zinc-blende InP (F-43m), Si on In's site next to a vacancy of In, charge -1, C1 symmetry, local vibrational mode: the 5th highest of 7, mostly of atoms other than the defect's Si, in a phonon gap; r²SCAN (remark: its lab check passed, but had no case like this; a nearby empty level may soften the modes too much); harmonic wavenumber: 236 cm-1; harmonic wavenumber (³⁰Si in place of ²⁸Si at the defect's Si): 235 cm-1